Computed values

| Compound | System | Method | Internuclear distance of the scissile Ge–F bond to the leaving group [Å] | Imaginary frequency magnitude [cm^-1] | Internuclear distance of the nascent Ge–F bond [Å] | Angle between the forming bond and the leaving-group bond [deg] |
|---|---|---|---|---|---|---|
| the first transition state in the aqueous cleavage of the Ge-F bond of Ge(OH)3-F by HF with H3O⁺ | 3 further explicit waters, etchant at 1 mol/L, its parts already together, associative path; at this point: Ge-F forms and H transfer | B3LYP-D4/C-PCM | 1.767 | 47 | 2.603 | 173 |